Compound & Symmetry & Case & Method & Remark & Theoretical bandgap [eV] & experimental value \\
\hline
barium tantalum oxide (Ba$_2$TaO$_4$) & I4/mmm & (001) surface, 19.9 Å thick & MGGAC & - & 0.00 & - \\
titanium vanadium oxide (TiVO$_4$) & - & (010) thin film, ~8 Å slab cut parallel to the {100} planes of the tetragonal parent structure & HSE06 & - & 1.39 & - \\
V2Al3 & P4132 & (001) surface, 10.0 Å film & HSE06 & - & 0.00 & - \\
calcium cadmium antimonide (Ca$_2$CdSb$_2$) & Cmc2$_1$ & - & HSE06 & - & 0.92 & - \\
InGa$_2$B$_2$Sb$_5$ & R3m & - & r2SCAN & - & 0.00 & - \\
W-Mo-Cr compound WMo$_2$Cr & P4mm & (110) surface, 4.3 Å thick & HLE17 & - & 0.00 & - \\
EuVO$_4$ (europium vanadate) & - & (001) thin film, approximately 11 Å thick, with S on the outermost O sites & HSE06 & doubtful: the run may have ended in a false, metastable or unconverged electronic or spin state & 0.00 & - \\
Cu-Al compound Cu$_2$Al & P$\bar{3}$m1 & (10$\bar{1}$0) surface, 3.6 Å thick & HSE06 & - & 0.00 & - \\
W-Pt-Ni compound W$_2$Pt$_4$Ni$_3$ & C2/m & (001) surface, 15.1 Å thick & HSE06 & - & 0.00 & - \\
ZrSSe & Pmn2$_1$ & two-dimensional (2D) nanosheet, layer count 2 & r2SCAN+D3(BJ)-ATM & - & 1.04 & ZrSSe (P-3m1): band gap 1.46 eV (single crystal, n-type, approximate) \\
Zr-Au compound ZrAu$_2$ & - & (100) thin film, approximately 7 Å thick, with Ag on the outermost Au sites & HSE06 & - & 0.00 & - \\
Hf-Ni-Zn compound HfNi$_3$Zn$_2$ & P$\bar{3}$m1 & (10$\bar{1}$0) surface, 10.8 Å thick & HSE06 & - & 0.00 & - \\
yttrium silver tin telluride (YAgSnTe$_3$) & P2$_1$/m & (100) surface, 8.5 Å thick & HISS+SOC & - & 1.13 & - \\
(100)-oriented HfGe$_2$BiO$_8$ surface & I$\bar{4}$m2 & 3.4 Å thick & HSEsol & - & 0.00 & - \\
PbCl$_2$ (lead dichloride) & - & (001) thin film, approximately 9 Å thick, with F on the outermost Cl sites & HSE06@PBE & - & 4.85 & - \\
Mg$_2$BN$_2$Br & - & (010) thin film, approximately 10 Å thick, with P on the outermost B sites & PBEsol & - & 1.80 & - \\
Fe-Co-Ni-Pt compound Fe$_6$Co$_6$NiPt & Amm2 & - & r2SCAN & - & 0.00 & - \\
Mg2Cd3S4Se & Imm2 & (010) surface, 8.2 Å film & r2SCAN & - & 2.28 & - \\
In4P3As & P3m1 & (11-20) surface, 10.5 Å film & PBEsol+D3(BJ) & - & 1.17 & - \\
Sr-Ca-Au compound SrCa$_2$Au$_3$ & P4/mmm & (101) surface, 13.8 Å thick & r2SCAN+SOC & - & 0.00 & - \\
hafnium titanium nitride (Hf$_5$TiN$_5$) & C2/m & (100) surface, 9.4 Å thick & HSE06 & - & 0.00 & - \\
Ti-Au-Al compound TiAuAl & F$\bar{4}$3m & - & PBEsol & - & 0.73 & - \\
Cs3KSc4Te8 & Imm2 & - & HSE06 & - & 1.64 & - \\
(101)-oriented Sc$_3$GeN surface & P4/mbm & 3.5 Å thick & PBEsol & doubtful: the gap is so narrow that the bands may be crossed or inverted & 0.08 & - \\
Ti-Nb-Mo-Ni compound TiNb$_3$MoNi & I4/mmm & - & PBEsol & - & 0.00 & - \\
Cu5Pt3Ni6 & Cm & - & PBEsol & - & 0.00 & - \\
Co-Pt compound CoPt$_3$ & I4/mmm & (100) surface, 7.6 Å thick & PBEsol+DMFT & - & 0.00 & - \\
Mg-La-Cd compound Mg$_2$LaCd$_3$ & Amm2 & - & BLYP & - & 0.00 & - \\
YPt2Si & Pnma & - & PBEsol & - & 0.00 & - \\
CsCdAs & - & (100) film, about 9 Å thick (on the ordered crystal's own axes), with Bi for the outermost As & HISS & - & 0.70 & - \\
baddeleyite-type TiO2 & P21/c & - & LDA & - & 2.10 & TiO2 (tetragonal): band gap 3.05 eV \\
Nb-Rh compound Nb$_4$Rh & R$\bar{3}$m & (10$\bar{1}$1) surface, 11.4 Å thick & HSE06 & - & 0.00 & - \\